Simulation summary

At the rSCAN level, an isolated sheet of BiGaTe$_3$ (remark: doubtful) shows an ionization potential of 4.32 eV.